| compound | symmetry | theory | result |
|---|---|---|---|
| O5 Ta4 Ti1 | C2/m, No. 12 | PBE | ΔHf -1.82 eV per atom |
| InGeTe3 | P-31m | HSE06 | computed minimum direct band gap 1.30 eV |